Computed values

Formula	System	Method	Remark	Result
m-HfO2	O interstitial next to Sn on the Hf site, charge -1, spin 1/2, about C1 symmetry, nucleus: O with 2 O at 2.04 to 2.31 Å and 3 Hf at 2.10 to 2.34 Å, part of the defect and with the most spin	DFT-HSE06	this charge is never the stable one	p-orbital spin population in the atom's PAW sphere 0.516 electrons
4H-SiC	P on the Si site next to Mg on the Si site, 4H polytype, charge 0, spin 1/2, on the quasi-cubic site of Si and the quasi-cubic site of Si, about C1 symmetry, nucleus: Si with 4 C at 1.85 to 1.89 Å, 1.85 Å from the atom with the most spin	r²SCAN on HSE06 geometries	-	site spin magnetisation (Voronoi-cell integration) -0.001 electrons
pristine GaN(10-10)	etch step (*N)2(*NH)GaBr → the surface without it + GaBr(g) (GaBr leaving; once the site has reacted with 1 HBr), 0.99 nm² slab model	RPBE//r²SCAN+rVV10	not checked against measurements	reaction energy to separated products 4.88 eV; desorption energy of the gas-phase product 2.21 eV
SiO2 on polar-face GaN	O vacancy (charge +2; 1.7 Å into the amorphous SiO2 from the interface at the N face (000-1) of GaN; nearest its centre are O at 0.8 Å, Si at 1.5 Å and Ga at 1.8 Å) in a stack	PBEsol on HSE06 geometries	atoms' shifts narrowly missed their lab check; one small model of the interface; atoms move off their sites	defect-induced initial-state ΔEB(Si 2p) for one atom at a distance of 3.5 Å from the defect center 1.18 eV; defect-induced initial-state ΔEB(N 1s) for one atom at a distance of 3.5 Å from the defect center 1.22 eV; defect-induced initial-state ΔEB(Si 2p) for one atom at a distance of 3.6 Å from the defect center 1.60 eV; defect-induced initial-state ΔEB(O 1s) for one atom at a distance of 3.7 Å from the defect center 1.31 eV; defect-induced initial-state ΔEB(Si 2p) for one atom at a distance of 3.7 Å from the defect center 1.11 eV
bare hex-La2O3(0001)	ordered monolayer of the carboxylic acid C13H26O2 (R-COOH → RCOO* + H*, R = dodecyl, H* on a surface anion), 2-molecule cell, 4.99 molecules/nm²	rev-vdW-DF2	this kind of calculation missed its lab check; includes a rearrangement of the surface	adlayer thickness from the outermost atom of the uncoated surface to that of the adsorbates, disregarding hydrogen 13.8 Å
the aqueous reaction SiF3(CH2F) + H2O → CH3F + SiF3(OH)	undissociated molecules at 1 mol/L in pure water, no explicit solvent	ωB97M-V/SMD//B3LYP-D4	checked against only a few measurements	reaction free energy at 25 °C -121.6 kJ mol⁻¹; ΔE_rxn (electronic) -111.0 kJ mol⁻¹
gaseous Nb(CF3)Cl4	name: tetrachloro(trifluoromethyl)niobium	binary-encounter-Bethe (BEB) theory on G0W0 levels//ωB97X-D3(BJ)	not checked against measurements	total electron-impact ionization cross section at 100 eV 21.8 Å²; total electron-impact ionization cross section at 200 eV 17.8 Å²; total electron-impact ionization cross section at 500 eV 10.8 Å²; total electron-impact ionization cross section at 1000 eV 6.61 Å²
clean GaAs(111)B-2×2	reaction AsH2C(CH3)3(g) → AsHC(CH3)3* + H* (dissociative adsorption) at two atoms of one trimer (bare As and bare As), 1.66 nm² cell	r²SCAN+rVV10	-	d(As–As) at the TS (bond formed) 3.04 Å; d(H–As) at the TS (bond formed) 2.30 Å; TS bond length of the As–H bond that is cleaved 1.59 Å; lower limit of the transition-state imaginary frequency 111 1/cm
chlorine substituting for nickel at the coincidence interface between Si-terminated NiSi2(111) and Si-terminated 3C-SiC(111)	areal solute density 1/1.13 nm⁻², commensurate 9:13 surface cells, θ = 13.9°, ε(SiC) = 2.9%, 2.9%	DFT-r2SCAN	not checked against measurements; an idealized interface, with no sites tried inside the SiC; the solute relaxes over 1 Å off that site	solute segregation energy to the energetically preferred site from a substitutional site in bulk NiSi2 (negative if bound) -2.71 eV
amorphous In-Ga-Zn oxide (In:Ga:Zn = 5:1:6)	H atom (neighbours Zn at 1.66 Å (which has 3 O), Zn at 1.79 Å (4 O); nearest O at 2.59 and 2.77 Å) at interstitial H (charge -1; as H on metal; nearest metals Zn at 1.7 Å, Zn at 1.8 Å, Zn at 2.9 Å, Zn at 2.9 Å and In at 3.1 Å)	HSE06 on r²SCAN geometries	such values missed their lab check, which had only other elements; a learned potential made the glass; usually not the lowest form at this charge	²H quadrupolar coupling constant (C_Q) 0.062 MHz; asymmetry ηQ of the quadrupole coupling tensor 0.30
clean Mo(110)	band of the antisymmetric stretch of H bonded to Mo and Si (mixed with the symmetric stretch of H bonded to Mo and Si; 2 modes per cell) at the reacting site before the step Cl* + SiH3* → SiH3Cl (earlier: SiH3Cl dissociates at its bond to Cl), A_cell = 1.1 nm²	rev-vdW-DF2	not checked against measurements	per-cell infrared absorption intensity for light polarized normal to the surface 1.9 km/mol
initially bare Si-Co-Si-trilayer-terminated CoSi2(111) after adsorption of 0.9 Br per nm²	reaction Br(g) → Br(surface), A = 1.10 nm² per surface cell	RPBE//r²SCAN+rVV10	not checked against measurements	mean ΔE_rxn from zero up to this coverage -2.34 eV